First-principles data

## Na3Sm4BiRh5Ta3O24 (P21/m)
r²SCAN, of the electrons alone, at long wavelengths results
refractive index: 2.682
birefringence: 0.066

## monoclinic Ta2Ti4O13 (C2/c)
r²SCANh, of the electrons alone, at long wavelengths results
refractive index: 2.387
birefringence: 0.109